[LAK] trigonal In₃AlN₃Sb [P3m1]: DOS within ~0.2 eV of EF = 0.103 states/eV per atom
[WC] tetragonal Pt₃RhCu₂Al₆ [I4mm], +2% biaxial strain parallel to (001): calculated band-gap energy = 0.0 eV
[HSEsol] TiSiC2 [P-4m2], -1% uniaxial strain along [110]: calculated band-gap energy = 1.5 eV
[AM05] tetragonal Fe₂Al₃ [I4/mmm]: DOS within ~0.4 eV of EF = 0.914 states/eV per atom, near-EF spin polarization = -13.63 %, maximum local spin moment = 0.135 μB
[PBEsol] orthorhombic Ti₃GaB [Cmcm]: volume = 14 Å³ per atom
[r2SCAN] tetragonal CuIn₃Sb₂Te₂ [P4̄m2]: volume = 33 Å³ per atom
[OFR2] monoclinic ordered In₀.₂₅Al₀.₂₅Ga₀.₅P₀.₂₅Sb₀.₇₅ [Cm]: volume = 28 Å³ per atom
[r2SCAN] La2C2N4ClF [Pm]: volume = 15 Å³ per atom